DFT (r2SCAN) run on hexagonal YScIr(10-10) surface in P-62m, 12.2 Å thick film finished: mean nearest-neighbour (NN) spacing = 2.722 Å, film thickness t from the outermost nuclear positions = 11.07 Å, minimum distance between any two atoms = 2.480 Å
hybrid DFT (HSE06) run on monoclinic In5P3Sb2 in C2 finished: calculated max. energy gap near EF = 0.761 eV, calculated HOMO-LUMO energy gap ΔEHL = 0.761 eV
DFT-PBEsol run on IrRhNi2Al4 in P4/mmm, (110) surface, 6.2 Å film (remark: doubtful) finished: density of states within about 0.2 eV of the Fermi energy = 0.494 states/eV per atom
PET-OMat-S (machine-learned potential) run on rhombohedral Ca4Sn3GeN8 in R-3m, Ca_i×, pure-element reservoirs, 32-atom supercell finished: formation enthalpy = 5.0 eV